Computed values

When α″-As$_2$Cd$_3$ (No. 137) is calculated with r2SCAN+rVV10, the Cd 4d orbital occupancy per atom is 10, the occupied Cd 4d band center relative to the Fermi level is -8.96 eV, the As 4s orbital occupancy per atom is 1.8, the occupied As 4s band center relative to the Fermi level is -10.91 eV, the As 4p orbital occupancy per atom is 4.6 and the occupied As 4p band center relative to the Fermi level is -2.58 eV. We ran r²SCAN on CuCeAs2 (P4/nmm) and found that its nearest-neighbour Cu–As distance is 2.50 Å, its distance between nearest arsenic atoms is 2.82 Å and its nearest-neighbour Ce–As distance is 3.04 Å. When GaMgZn (No. 187) is calculated with r²SCAN, the Zn 3d orbital occupancy per atom is 10, the occupied Zn 3d band center relative to the Fermi level is -7.92 eV, the Ga 4s orbital occupancy per atom is 1.6, the occupied Ga 4s band center relative to the Fermi level is -6.75 eV, the Ga 4p orbital occupancy per atom is 3.4 and the occupied Ga 4p band center relative to the Fermi level is -3.21 eV. We ran r²SCAN on BaMg$_2$SiZn (No. 107) (remark: metallic, and in good metals electrons carry most of the heat) and found that its Pugh's ductility index (B/G) is 1.32, its longitudinal wave speed c$_L$ is 4.92 km s⁻¹, its transverse wave speed c$_T$ is 3.02 km s⁻¹, its average sound velocity is 3.33 km s⁻¹, its Θ$_D$ is 340 K and its minimum lattice thermal conductivity κ$_{min}$ is 0.72 W/m-K. When AlMg (No. 123) is calculated with r²SCAN, the Al 3p partial density of states at the Fermi level per eV per Al atom is 0.43. We ran r²SCAN on RhSi$_3$Y$_2$ (No. 194) and found that its CIELAB lightness is 75, its a* value is 2, its b* coordinate in CIELAB colour space is 3 and its C* value in CIELAB color space is 4. When CaAsF5 (P21/c) is calculated with r²SCAN, the hole eff. mass (8° from bc-plane normal) is 5.1 mₑ, the hole mass along the b-axis is 7.2 mₑ and the hole effective mass at 8° from the c axis is 8.1 mₑ. We ran r²SCAN on Ag$_4$AuPd (No. 12) and found that its ρ × λ (worst axis) is 13.2 ×10⁻¹⁶ Ω m². When GaIr$_2$Sc (No. 123) is calculated with r²SCAN, the Sc 3d orbital occupancy per atom is 1.9, the occupied Sc 3d band center relative to the Fermi level is -3.33 eV, the Ir 5d orbital occupancy per atom is 8.1, the occupied Ir 5d band center relative to the Fermi level is -3.02 eV, the Ga 4s orbital occupancy per atom is 1.1 and the occupied Ga 4s band center relative to the Fermi level is -7.99 eV. When Ag$_6$F$_{12}$I (No. 148) is calculated with r²SCAN, the atomic volume is 16.0 Å3/atom. We ran r2SCAN+U shifted to the HSE06 gap on Sr2La2MgMnO8 (Pmm2) and found that its n$_∞$ is 2.06, its electronic contribution to the dielectric constant is 4.24, its index of refraction at 589 nm is 2.11, its double refraction at long wavelengths is 0.067, its 589 nm birefringence is 0.078 and its Abbe no. is 27. We ran r²SCAN on BaCuIn$_3$ (No. 107) and found that its average Bader charge of Ba is 1.22 e, its average Bader charge of Cu is -0.50 e and its average Bader charge of In is -0.24 e. When Ca$_2$In$_8$Ir (No. 123) is calculated with r²SCAN (remark: metallic, and in good metals electrons carry most of the heat), the Pugh's ductility index (B/G) is 1.74, the longitudinal wave speed c$_L$ is 3.67 km s⁻¹, the transverse wave speed c$_T$ is 2.09 km s⁻¹, the average sound velocity is 2.33 km s⁻¹, the Θ$_D$ is 240 K and the minimum lattice thermal conductivity κ$_{min}$ is 0.52 W/m-K. When N$_6$W$_5$ (No. 193) is calculated with r²SCAN, the density of electronic states at ε$_F$ is 0.070 per eV per atom. We ran r²SCAN on AgAu2Zn2 (P4/mbm) and found that its N(E$_F$) including spin-orbit coupling is 0.26 per eV per atom. We ran r²SCAN on Am$_2$InNbO$_7$ (No. 74) and found that its magnitude of the Am spin magnetic moment with spin-orbit coupling is 5.22 Bohr magnetons and its total spin magnetic moment with spin-orbit coupling is 11.70 μB per formula unit.